Calculated properties

formula & space group & case & method & remark & formation energy [eV] \\
\hline
Ba$_2$SrHf$_2$O$_7$ & #139 & neutral Sr$_{\mathrm{Hf}}$, 24-atom cell, from the pure elements & GGA-PBEsol & - & 9.3 \\
Ca2Mg5As3N2 & I4/mmm & neutral Mg vacancy (site 2 of 2), 24-atom cell, from the pure elements & r²SCAN & - & 4.4 \\
Y$_8$NSe$_3$S$_3$ & #166 & neutral V$_{\mathrm{Y}}$ (5-fold site), 30-atom cell, from the pure elements & HSE & doubtful: it includes the strain energy of another functional's geometry & 1.7 \\
YCu$_3$Ga$_2$ & #194 & neutral V$_{\mathrm{Cu}}$ (12-fold site), 36-atom cell, from the pure elements & r²SCAN & - & 1.3 \\
Mg$_2$Zn$_3$SSe$_4$ & #160 & neutral V$_{\mathrm{S}}$, 40-atom cell, from the pure elements & r²SCAN & - & 3.9 \\
Pt$_2$PdZn$_4$ & #139 & neutral Zn$_{\mathrm{Pt}}$, 28-atom cell, from the pure elements & OFR2 & doubtful: it includes the strain energy of another functional's geometry & 1.3 \\
Sr$_2$Zn$_4$GeSi$_3$ & #115 & neutral H$_{\mathrm{i}}$, 30-atom cell, from the pure elements & r²SCAN & - & 0.5 \\
Ti$_4$BTe$_2$ & #87 & neutral B$_{\mathrm{i}}$, 28-atom cell, from the pure elements & PET-OMAD-S (machine-learned potential) & - & 0.4 \\